1. diamond-cubic Ge, defect pair of N on a lattice site and Al on a lattice site, at the measured lattice, charge -1, spin 1/2, about Cs symmetry, nucleus: Ge with 4 Ge at 2.45 Å, 4.05 Å from the atom with the most spin, mean of 2 alike: hybrid DFT (HSE06) (remark: this charge is never the stable one; the isotropic part lacks core polarization) germanium-73 hyperfine tensor eigenvalue closest to zero -13.0 MHz, germanium-73 hyperfine tensor eigenvalue with the middle absolute value -13.5 MHz, largest-magnitude principal value of the ⁷³Ge hyperfine tensor -19.0 MHz